Simulation summary

Calculations on W substituting for V in TaNb2VN4 (P-6m2) (1 in 4) with hybrid DFT (HSE06) (remark: doubtful: it includes the strain energy of another functional's geometry) yield a substitution energy E_sub of 1.47 eV.
With DFT (PBEsol), we obtain for boron-site phosphorus (P_B) in chromium tetraboride (CrB4) (Immm, #71) (1 out of 24) a substitution energy E_sub of 1.51 eV.
Calculations on Sr substituting for Sc in ScCuZrSe4 (Imma) (1 in 4) with r2SCAN+D3(BJ)-ATM yield a substitution energy E_sub of 1.36 eV.
With HSE06+D3(BJ), we obtain for P substituting for Te in V3Te2 (I4/mmm) (1 in 10) (remark: doubtful: it includes the strain energy of another functional's geometry) a substitution energy E_sub of -0.26 eV.
Calculations on Li substituting for Ga (site 4 of 4) in Ga7Al3 (P-1) (1 in 28) with DFT (PBEsol) (remark: doubtful: the cells may differ in a second way, such as a distortion that only some of them made, so their differences needn't come from the stated change) yield a substitution energy E_sub of -0.61 eV.
Calculations on titanium-site tin (Sn_Ti) in Hf5TiN6 (P-6m2, #187) (1 out of 4) with DFT (r2SCAN) yield a substitution energy E_sub of 6.72 eV.
With SG4, we obtain for platinum-site arsenic (As_Pt) in fluorite-type platinum dialuminide (1 out of 16) (remark: doubtful) a substitution energy E_sub of 1.30 eV.
With r2SCAN+SOC, we obtain for Zn substituting for Mg in MgRh3B (C2) (1 in 6) (remark: doubtful: it includes the strain energy of another functional's geometry) a substitution energy E_sub of 0.63 eV.
With PET-MAD-S 1.6+D3(BJ) (machine-learned potential), we obtain for bismuth-site selenium (Se_Bi) in Ca4Bi2O (I4/mmm, #139) (1 out of 10) a substitution energy E_sub of -1.56 eV.
With PET-OMat-S (machine-learned potential), we obtain for barium-site cerium (Ce_Ba) in Ba2CuO3 (Immm, #71) (1 out of 10) a substitution energy E_sub of -2.61 eV.
Calculations on scandium-site niobium (Nb_Sc) in YScRhNi (F-43m, #216) (1 out of 8) with rev-vdW-DF2 (remark: doubtful: it includes the strain energy of another functional's geometry) yield a substitution energy E_sub of 1.54 eV.
Calculations on Br substituting for Cl in Na3InCl6 (R-3) (1 in 18) with SCAN (remark: doubtful: it includes the strain energy of another functional's geometry) yield a substitution energy E_sub of 0.42 eV.
Calculations on magnesium-site tungsten (W_Mg) in ilmenite-type magnesium metagermanate (R-3, #148) (1 out of 8) with DFT (PBEsol) yield a substitution energy E_sub of 7.30 eV.
With BEEF-vdW, we obtain for niobium-site zinc (Zn_Nb) (site 3 of 3) in BaNb7O9 (P4/mmm, #123) (1 out of 14) (remark: doubtful: it includes the strain energy of another functional's geometry) a substitution energy E_sub of 2.37 eV.
Calculations on gallium-site calcium (Ca_Ga) in SC16 gallium arsenide (1 out of 16) with hybrid DFT (HSE06) (remark: doubtful: it includes the strain energy of another functional's geometry) yield a substitution energy E_sub of -0.29 eV.
With hybrid DFT (HSE06), we obtain for tungsten-site rhenium (Re_W) (site 3 of 3) in W5Al2C3 (R-3m, #166) (1 out of 20) (remark: doubtful: the cells may differ in a second way, such as a distortion that only some of them made, so their differences needn't come from the stated change) a substitution energy E_sub of -0.19 eV.
Calculations on copper-site nickel (Ni_Cu) (4-fold site) in Ca2MgCu3As4 (P-4m2, #115) (1 out of 12) with DFT (PBEsol) yield a substitution energy E_sub of 0.05 eV.
Calculations on niobium-site ruthenium (Ru_Nb) in Nb4O5 (P42/nmc, #137) (1 out of 16) with hybrid DFT (HSE06) (remark: doubtful: it includes the strain energy of another functional's geometry) yield a substitution energy E_sub of 3.27 eV.
With DFT (r2SCAN), we obtain for carbon-site germanium (Ge_C) (next to 6 Ti) in Ta2Ti3C5 (R-3m, #166) (1 out of 20) a substitution energy E_sub of 3.57 eV.
Calculations on yttrium-site lanthanum (La_Y) in Y2CuAs2 (P63/mmc, #194) (1 out of 12) with hybrid DFT (HSE06) yield a substitution energy E_sub of 0.04 eV.
With hybrid DFT (HSE06), we obtain for carbon-site oxygen (O_C) in Zr3AlC2 MAX phase (1 out of 12) a substitution energy E_sub of -3.36 eV.
With PET-OMat-S (machine-learned potential), we obtain for zinc-site lithium (Li_Zn) in a sheet of zinc indium selenide (ZnIn2Se4) (1 out of 4) a substitution energy E_sub of 0.29 eV.
With PET-OMAD-S (machine-learned potential), we obtain for iridium-site vanadium in calcium iridate (CaIrO3) (P6322, #182) (1 out of 6) a substitution energy E_sub of -5.61 eV.
With DFT (PBEsol), we obtain for vanadium-site tantalum (Ta_V) in V3Cr4 (R-3, #148) (1 out of 12) a substitution energy E_sub of 0.51 eV.